DFT results

crystal & space group & case & theory & remark & result \\
\hline
BaIrNiCu & #160 & - & HSE12+SOC & - & electronic density of states near the Fermi level (within about 0.2 eV) 0.243 states/eV per atom; mean carrier speed at the Fermi energy 6.385 10⁵ m/s \\
W5Nb4 & C2/m & - & GGA-PBEsol & - & electronic density of states near the Fermi level (within about 0.2 eV) 0.532 states/eV per atom; G_VRH 99.79 GPa; Hill-averaged Young's modulus 264.9 GPa; isotropic Poisson ratio (VRH) 0.328; longitudinal wave velocity of the polycrystalline aggregate 5.173 km/s; S-wave velocity of the polycrystalline material 2.620 km/s \\
ordered Sn0.375Si0.625 & #160 & - & LDA & - & electronic density of states near the Fermi level (within about 0.2 eV) 0.173 states/eV per atom \\
VRu2Zn & #123 & - & MS-B86bl & - & electronic density of states near the Fermi level (within about 0.2 eV) 0.678 states/eV per atom; mean carrier speed at the Fermi energy 3.537 10⁵ m/s \\
AgCu2SiS4 & #121 & - & r²SCAN+D3(BJ) & - & electronic density of states near the Fermi level (within about 0.2 eV) 0.740 states/eV per atom \\
ordered Ta0.5Nb0.5 & #67 & on the lattice of TaW & HSE & - & electronic density of states near the Fermi level (within about 0.2 eV) 1.092 states/eV per atom; mean carrier speed at the Fermi energy 5.310 10⁵ m/s \\
CoCu5 & Cmmm & - & HSE & - & electronic density of states near the Fermi level (within about 0.2 eV) 0.250 states/eV per atom; spin polarization near the Fermi level -7.84 %; largest single-site spin moment (m_max) 2.000 μ_B \\
Mg3Cu2In & #123 & +0.75% biaxial strain in the (001) plane & SCAN & - & electronic density of states near the Fermi level (within about 0.2 eV) 0.288 states/eV per atom \\
MoGeSi & F222 & - & GGA-PBEsol & - & electronic density of states near the Fermi level (within about 0.2 eV) 0.314 states/eV per atom; G_VRH 102.3 GPa; Hill-averaged Young's modulus 261.2 GPa; ħω_p (directional average) 2.233 eV; directionally averaged resistivity–mean free path product 36.51 10⁻¹⁶ Ω m²; isotropic Poisson ratio (VRH) 0.277 \\
Nb3Mo4 & #160 & - & GGA-PBEsol & - & electronic density of states near the Fermi level (within about 0.2 eV) 0.539 states/eV per atom; G_VRH 98.06 GPa; Hill-averaged Young's modulus 258.8 GPa; elastic stiffness constant C11 362.6 GPa; elastic stiffness constant C12 167.0 GPa; elastic stiffness constant C13 189.7 GPa \\
CdIr2Sn2 & #164 & - & GGA-PBEsol & - & electronic density of states near the Fermi level (within about 0.2 eV) 0.437 states/eV per atom \\
Cr3Si-type V3Pt & - & +2.4% biaxial strain in the (001) plane, other dimensions held & GGA-PBEsol & - & electronic density of states near the Fermi level (within about 0.2 eV) 1.498 states/eV per atom; E(ε) − E(0) 26.16 meV atom⁻¹; average in-plane stress (σ_xx + σ_yy)/2 (tensile > 0) 12.11 GPa \\
Sc2Zr2BiSb & #107 & - & rVV10 & - & electronic density of states near the Fermi level (within about 0.2 eV) 1.046 states/eV per atom \\
rhodium aluminide & #99 & - & r²SCAN & - & electronic density of states near the Fermi level (within about 0.2 eV) 0.507 states/eV per atom \\
CuAl7 & P4/mmm & on the lattice of AgAl7 & vdW-DF & doubtful & electronic density of states near the Fermi level (within about 0.2 eV) 0.395 states/eV per atom \\
MgYCu4 & #216 & - & rSCAN & - & electronic density of states near the Fermi level (within about 0.2 eV) 0.408 states/eV per atom \\
LuCo2Ge2 & I4/mmm & +1.5% uniaxial strain along [001] & MS-B86bl & - & electronic density of states near the Fermi level (within about 0.2 eV) 0.378 states/eV per atom \\
PdPt3Zn4 & #123 & - & AM05 & - & electronic density of states near the Fermi level (within about 0.2 eV) 0.197 states/eV per atom \\
YNiAs & P63/mmc & - & WC & - & electronic density of states near the Fermi level (within about 0.2 eV) 0.461 states/eV per atom \\
SrYIr4 & #216 & - & mBEEF & - & electronic density of states near the Fermi level (within about 0.2 eV) 0.914 states/eV per atom \\
SnGe2C & #160 & at 6 GPa & r²SCAN+SOC & - & electronic density of states near the Fermi level (within about 0.2 eV) 0.035 states/eV per atom \\
Ti4PdAu & #65 & - & HISS & - & electronic density of states near the Fermi level (within about 0.2 eV) 0.385 states/eV per atom \\
PdIn2SnBi & P3m1 & - & LDA (VWN) & - & electronic density of states near the Fermi level (within about 0.2 eV) 0.469 states/eV per atom \\
Pt3CuAl2 & P3m1 & +2.4% biaxial strain in the (0001) plane & r²SCAN+D3(BJ)-ATM & - & electronic density of states near the Fermi level (within about 0.2 eV) 0.463 states/eV per atom; E(ε) − E(0) 13.72 meV atom⁻¹; average in-plane stress (σ_xx + σ_yy)/2 (tensile > 0) 5.977 GPa \\
LiSrZnF6 & #149 & +0.75% biaxial strain in the (0001) plane & HSE & - & electronic density of states near the Fermi level (within about 0.2 eV) 0.928 states/eV per atom; E(ε) − E(0) 0.406 meV atom⁻¹; average in-plane stress (σ_xx + σ_yy)/2 (tensile > 0) 0.598 GPa \\
CaLaRh2 & #225 & - & HSE12s+SOC & - & electronic density of states near the Fermi level (within about 0.2 eV) 0.405 states/eV per atom; mean carrier speed at the Fermi energy 6.852 10⁵ m/s \\
Zn8Al & #139 & - & r²SCAN+rVV10 & - & electronic density of states near the Fermi level (within about 0.2 eV) 0.270 states/eV per atom \\
ZrV4W & #216 & - & LDA & - & electronic density of states near the Fermi level (within about 0.2 eV) 1.508 states/eV per atom \\
La2RhAu & #38 & - & BEEF-vdW & - & electronic density of states near the Fermi level (within about 0.2 eV) 0.739 states/eV per atom; mean carrier speed at the Fermi energy 4.213 10⁵ m/s \\
InAg4Sn & #12 & - & GGA-PBEsol & - & electronic density of states near the Fermi level (within about 0.2 eV) 0.288 states/eV per atom \\
HfZrMoCo & #99 & on the lattice of HfZrMoRh & SCAN & - & electronic density of states near the Fermi level (within about 0.2 eV) 0.901 states/eV per atom; mean carrier speed at the Fermi energy 3.758 10⁵ m/s; spin polarization near the Fermi level -0.72 %; largest single-site spin moment (m_max) 1.393 μ_B \\
AGSe & #156 & - & MS2 & - & electronic density of states near the Fermi level (within about 0.2 eV) 0.187 states/eV per atom; mean carrier speed at the Fermi energy 2.197 10⁵ m/s \\